Calculated properties

Calculations on cobalt disilicide (CoSi2) (P4/mmm) with rVV10 yield a DOS within ~0.2 eV of EF of 0.579 states/eV per atom, an avg. Fermi velocity vF of 2.943 10⁵ m/s, a DOS spin polarization near EF of -41.21 % and a highest spin moment of any atom of 0.227 μ_B.
With DFT (PBEsol), we obtain for ordered Hf0.5Zr0.5Ta2 (F-43m) a DOS within ~0.2 eV of EF of 2.040 states/eV per atom, an isotropically averaged Drude plasma energy of 4.130 eV and a directionally averaged resistivity–mean free path product of 7.257 10⁻¹⁶ Ω m².
With r2SCAN meta-GGA, we obtain for LaLuS2 (P4/mmm) a DOS within ~0.2 eV of EF of 0.516 states/eV per atom, an avg. Fermi velocity vF of 7.085 10⁵ m/s, an isotropically averaged Drude plasma energy of 6.248 eV, an in-plane Drude plasma frequency of 6.204 eV, a Drude plasma frequency for light polarized along c of 6.335 eV and a directionally averaged resistivity–mean free path product of 10.36 10⁻¹⁶ Ω m².
With HSE06 hybrid DFT, we obtain for Nb4Ni (Fmmm) (at 12 GPa) a DOS within ~0.2 eV of EF of 0.740 states/eV per atom.
With HSE06 hybrid DFT, we obtain for Ba2AuSb (Amm2) a DOS within ~0.2 eV of EF of 0.070 states/eV per atom.
Calculations on NbRh (P4/mmm) (applied [100]–[001] shear of +3.6%) with DFT (PBEsol) yield a DOS within ~0.2 eV of EF of 0.813 states/eV per atom, an avg. Fermi velocity vF of 6.091 10⁵ m/s, an E(ε) − E(0) of 7.095 meV/atom and a shearing stress (τ) of 4.127 GPa.
With HISS, we obtain for Sc4Sb2AsTe (Cmmm) a DOS within ~0.2 eV of EF of 0.269 states/eV per atom.
With DFT (PBEsol), we obtain for In5NAs3Sb (R3m) (P = 0.5 GPa) a DOS within ~0.2 eV of EF of 0.098 states/eV per atom.
With r2SCAN meta-GGA, we obtain for V5Mo3 (Pmm2) a DOS within ~0.2 eV of EF of 1.046 states/eV per atom.
With HSE06 hybrid DFT, we obtain for ScIn3 (I4/mmm) a DOS within ~0.2 eV of EF of 0.454 states/eV per atom and an avg. Fermi velocity vF of 8.370 10⁵ m/s.
With AM05, we obtain for Pd7Pb (I4/mmm) a DOS within ~0.2 eV of EF of 1.258 states/eV per atom.
Calculations on Ta2AuZn (P4/mmm) with OFR2 yield a DOS within ~0.2 eV of EF of 0.553 states/eV per atom and an avg. Fermi velocity vF of 5.533 10⁵ m/s.